## 1,3-cyclohexadiene adsorbed on Rh(100), 1.16 nm² cell, chd: 1,3-cyclohexadiene
r2SCAN+rVV10//rev-vdW-DF2 results
remark: not checked against measurements; at best metastable in rev-vdW-DF2; a forced packing, past saturation; lies above a mixture of thinner and denser layers in rev-vdW-DF2
mean adsorption energy (per adsorbate, negative for favorable adsorption) at a surface density of 4.3 nm⁻²: -1.23 eV

## an adlayer of MoO3 on Mo(321), 1.11 nm² cell
optB88-vdW//rev-vdW-DF2 results
remark: not checked against measurements; lies above a mixture of thinner and denser layers in rev-vdW-DF2
mean adsorption energy (per adsorbate, negative for favorable adsorption) at a surface density of 4.5 nm⁻²: -6.70 eV

## AlF adlayer on Al-terminated NiAl(100), lateral cell area: 1.0 nm²
rev-vdW-DF2 results
remark: not checked against measurements
mean adsorption energy (per adsorbate, negative for favorable adsorption) at a surface density of 1.0 nm⁻²: -2.44 eV
mean adsorption energy (per adsorbate, negative for favorable adsorption) at a surface density of 4.0 nm⁻²: -2.24 eV
mean adsorption energy (per adsorbate, negative for favorable adsorption) at a surface density of 8.0 nm⁻²: -2.22 eV
mean adsorption energy (per adsorbate, negative for favorable adsorption) at a surface density of 10.0 nm⁻²: -2.19 eV
mean adsorption energy (per adsorbate, negative for favorable adsorption) at a surface density of 11.0 nm⁻²: -2.13 eV
mean adsorption energy (per adsorbate, negative for favorable adsorption) at a surface density of 12.1 nm⁻²: -1.99 eV

## an adlayer of dmbd on Al/Ru-terminated RuAl(110), 1.01 nm² cell, dmbd: 2,3-dimethylbutadiene
rev-vdW-DF2 results
remark: not checked against measurements; at best metastable in rev-vdW-DF2; a forced packing, past saturation
mean adsorption energy (per adsorbate, negative for favorable adsorption) at a surface density of 4.9 nm⁻²: 0.12 eV